Simulation summary

r²SCAN predicts that LaRh₂Al₁₀ in Cmcm, No. 63 has a volume of 16.5 Å³/atom.
r²SCAN gives V₂Se₃ in P2₁/m, No. 11 a states at the Fermi level per eV per atom of its element (V 3d) of 0.066 and a states at the Fermi level per eV per atom of its element (Se 4p) of 0.015.
r²SCAN predicts that BaAg₄Ga₂ in Cmmm, No. 65 has a shear modulus of 24.5 GPa, a Young's modulus of 64.8 GPa, a Poisson ratio of 0.32, a density of 7.73 g/cm³, a hydrostatic bulk modulus of 61.3 GPa and a universal anisotropy index of 1.8.
r²SCAN gives L12 VRh₃ an interband ε2 (3 eV) of 23 and an interband ε2 (5 eV) of 6.0.
r²SCAN predicts that FeIr8 in I4/mmm has a shear modulus of 204 GPa, a Young's modulus of 511 GPa, a Poisson ratio of 0.25, a density of 21 g/cm³, a hydrostatic bulk modulus of 344 GPa and a universal anisotropy index of 0.23.
r²SCAN gives LaOBr in P4/nmm, No. 129 a gap slope with pressure of -95.7 meV/GPa, a calculated gap slope with log volume of 2.62 eV, a calculated least direct gap slope with log volume of 2.62 eV and a hydrostatic bulk modulus of 27.4 GPa.
r²SCAN+U+rVV10 gives TlMnInBr₄ in P2₁/m, No. 11 a formation energy of -0.98 eV/atom.
r²SCAN predicts that SrAgZnGa₂ in I4̄m2, No. 119 has an interband ε2 (3 eV) of 11 and an interband ε2 (5 eV) of 5.1.
r²SCAN gives Tl2Ni3PtSe6 in P-3m1 a field gradient Vzz (Se) of -10.3 ×10²¹ V/m² and a field gradient's asymmetry (Se) of 0.55.
r²SCAN predicts that Mg2RhO2(BO3) in Pbam has a formation energy of -2.38 eV/atom.
r²SCAN+rVV10 predicts that BiMnSe2 in R-3m has a colour CIELAB (L*) of 73, a colour CIELAB (a*) of 0.00, a colour CIELAB (b*) of -1 and a colour CIELAB (C*) of 1.
r²SCAN gives Y₃Mg₃AgZn₂ in P6̄2m, No. 189 a permittivity at 633 nm (ε1) of -14 and a permittivity at 633 nm (ε2) of 20.
r²SCAN+rVV10 predicts that C₁₃H₁₉N₃O₅ in P2₁, No. 4 has a distance to the next valence band of 0.11 eV.
r²SCAN predicts that CaZrFe₄Si₄ in P4/mmm, No. 123 has a states at the Fermi level of 0.44 per eV per atom.
r²SCAN gives La4NiSn3 in Pmm2 a mean Bader charge (La) of 1.28 e, a mean Bader charge (Ni) of -1.19 e and a mean Bader charge (Sn) of -1.31 e.
r²SCAN+rVV10 gives CsAuCl₂ in R3̄m, No. 166 a quadrupole coupling size (Cl) of 34.7 MHz and a highest NQR line (Cl) of 17.4 MHz.